Computed values

[HISS] Ru₂TaTi₃ (space group P4/mmm), molybdenum atom occupying a tantalum lattice site (Mo(Ta)), on 1 of 4 sublattice sites: density of states within about 0.4 eV of the Fermi level = 0.452 states/eV per atom